Crystal & Case & Method & Remark & Minimum F-Al distance between adsorbate F and surface Al [Å] & r$_{min}$(H···F), hydrogen bond F–H···F with adsorbate as H donor [Å] & Largest change in fluorine-hydrogen bond length on adsorption [Å] \\
\hline
HF on F-passivated α-Al$_{2}$O$_{3}$(0001) with 5.1 terminal and 5.1 bridging F per nm² & molecular adsorption, coverage 0.73 nm⁻² & r2SCAN+rVV10 & a bond of the surface opens & 1.88 & 1.38 & 0.083 \\